r2SCAN-D4//ωB97X-D3(BJ) gives the gas-phase ligand exchange ZrCl4 + GeH4 → ZrHCl3 + GeH3Cl (remark: not checked against measurements) a reaction enthalpy at 298 K of 141.7 kJ/mol. PBE0-D3(BJ)//ωB97X-D3(BJ) gives the gas-phase ligand exchange Nb(CH3)3F2 + Al(CH3)3 → Nb(CH3)4F + Al(CH3)2F (remark: not checked against measurements) a reaction enthalpy at 298 K of 32.8 kJ/mol. rev-vdW-DF2//PBE0-D3(BJ) predicts that the gas-phase reaction CH2CCHNH2 → CHCCHNH2 + H (remark: not checked against measurements) has a reaction enthalpy at 298 K of 355.0 kJ/mol. r2SCAN-D4//ωB97X-D3(BJ) predicts that the gas-phase ligand exchange Hf(N(CH3)2)3Cp + AlH3 → HfH(N(CH3)2)3 + AlH2Cp (remark: not checked against measurements) has a reaction enthalpy at 298 K of 77.7 kJ/mol. PBE0-D3(BJ)//ωB97X-D3(BJ) gives the gas-phase ligand exchange Pt(CH3)3Cp + AlCl3 → Pt(CH3)3Cl + AlCpCl2 (remark: not checked against measurements) a reaction enthalpy at 298 K of 85.5 kJ/mol. ωB97M-V//ωB97X-D3(BJ) gives the gas-phase ligand exchange BBr3 + Al(C2H5)3 → BBr2CH2CH3 + Al(C2H5)2Br (remark: not checked against measurements) a reaction enthalpy at 298 K of -139.7 kJ/mol, a Gibbs energy of reaction at 100 °C and 1 bar of -143.2 kJ/mol, a Gibbs energy of reaction at 200 °C and 1 bar of -144.3 kJ/mol, a Gibbs energy of reaction at 300 °C and 1 bar of -145.3 kJ/mol and a Gibbs energy of reaction at 400 °C and 1 bar of -146.2 kJ/mol. PBE0-D3(BJ)//ωB97X-D3(BJ) gives the vapor-phase conversion of Mo(CH₂CHCH₂)₄ and Al(CH₃)₃ into Mo(CH₂CHCH₂)₃(CH₃) and Al(CH₂CHCH₂)(CH₃)₂ by exchange of ligands (remark: not checked against measurements) a reaction enthalpy at 298 K of 69.6 kJ/mol. PW6B95-D3(BJ)//ωB97X-D3(BJ) predicts that the oxidative addition of CH₃OH to Ir(hfac)(CO) in the gas phase, giving IrH(CH₃O)(hfac)(CO) (hfac: hexafluoroacetylacetonate) (remark: the same calculation in ωB97M-V missed its lab check on transition metals' reaction enthalpies) has a reaction enthalpy at 298 K of -116.5 kJ/mol. ωB97M-V//ωB97X-D3(BJ) predicts that the gas-phase abstraction Ti(N(CH3)2)2Cl2 + SiCl3 → Ti(N(CH3)2)2Cl + SiCl4 (remark: this method missed its lab check on transition metals' reaction enthalpies) has a reaction enthalpy at 298 K of -43.2 kJ/mol, a Gibbs energy of reaction at 100 °C and 1 bar of -38.2 kJ/mol, a Gibbs energy of reaction at 200 °C and 1 bar of -36.7 kJ/mol, a Gibbs energy of reaction at 300 °C and 1 bar of -35.2 kJ/mol and a Gibbs energy of reaction at 400 °C and 1 bar of -33.6 kJ/mol. ωB97M-V//ωB97X-D3(BJ) gives the gas-phase reaction SiCl₂(CH₃)(N(CH₃)₂) + HCl → SiCl₃N(CH₃)₂ + CH₄ a reaction enthalpy at 298 K of -81.5 kJ/mol, a Gibbs energy of reaction at 100 °C and 1 bar of -78.2 kJ/mol, a Gibbs energy of reaction at 200 °C and 1 bar of -77.1 kJ/mol, a Gibbs energy of reaction at 300 °C and 1 bar of -75.7 kJ/mol and a Gibbs energy of reaction at 400 °C and 1 bar of -74.2 kJ/mol. CCSD(T)//ωB97X-D3(BJ) gives the gas-phase reaction between Zn(CH₃)₂ and atomic Cl yielding Zn(CH₂)(CH₃) and HCl by abstraction a reaction enthalpy at 298 K of -8.3 kJ/mol. ωB97M-V//ωB97X-D3(BJ) gives the gas-phase protolysis Rh(EtCp)(chd) + HBr → Rh(chd)Br + EtCpH (EtCpH: 1-ethylcyclopentadiene, chd: 1,3-cyclohexadiene) (remark: this method missed its lab check on transition metals' reaction enthalpies) a reaction enthalpy at 298 K of 73.4 kJ/mol, a Gibbs energy of reaction at 100 °C and 1 bar of 53.7 kJ/mol, a Gibbs energy of reaction at 200 °C and 1 bar of 48.7 kJ/mol, a Gibbs energy of reaction at 300 °C and 1 bar of 43.9 kJ/mol and a Gibbs energy of reaction at 400 °C and 1 bar of 39.3 kJ/mol. PW6B95-D3(BJ)//ωB97X-D3(BJ) predicts that the gas-phase protolysis NiCp(NO) + HCl → NiCl(NO) + CpH (remark: the same calculation in ωB97M-V missed its lab check on transition metals' reaction enthalpies; spin-contaminated) has a reaction enthalpy at 298 K of 43.9 kJ/mol. PW6B95-D3(BJ)//ωB97X-D3(BJ) predicts that the protonolysis reaction GeH₂I₂(g) + HI(g) → GeHI₃(g) + H₂(g) has a reaction enthalpy at 298 K of -68.5 kJ/mol. PBE0-D3(BJ)//ωB97X-D3(BJ) predicts that the gas-phase protolysis VOCl3 + HN(CH3)2 → VO(N(CH3)2)Cl2 + HCl (remark: the same calculation in ωB97M-V missed its lab check on transition metals' reaction enthalpies) has a reaction enthalpy at 298 K of -19.5 kJ/mol. PBE0-D3(BJ)//ωB97X-D3(BJ) gives the gas-phase oxidative addition of PH₃ to RhCl(CO) to form RhH(PH₂)Cl(CO) (remark: the same calculation in ωB97M-V missed its lab check on transition metals' reaction enthalpies) a reaction enthalpy at 298 K of -144.6 kJ/mol.